Q: What does rev-vdW-DF2//r²SCAN+rVV10 give for the reaction O-SiH(NMe2)2* + O3 → O-Si(NMe2)2(OOOH)* (oxidant's insertion; following O-H* + SiH(NMe2)3 → O-SiH(NMe2)2* + HNMe2; the grafted Si is bonded to one O of the surface) on α-cristobalite SiO2(101) surface with a single-silanol density of 4.9 nm⁻² (A = 1.63 nm² per surface cell) (remark: not checked against measurements)?
A: The adsorption energy before reaction (negative if bound) is -0.61 eV, the reaction energy (from the separated reactants to the product) is -3.39 eV and the reaction energy (from the separated reactants to the product, at the best site found) is -3.43 eV.

Task: estimate the HSE06-D3(BJ)//r²SCAN+rVV10 result for the ligand transfer O* + Hhfac → O-H* + hfac*, which hands hfac to a top Sn atom (originally bonded to 5 O) on bare rutile SnO2(110) (1.29 nm² cell) (remark: not checked against measurements; sensitive to the slab's thickness).
Answer: adsorption energy before reaction (negative if bound) -1.47 eV and reaction energy (from the separated reactants to the product) -3.05 eV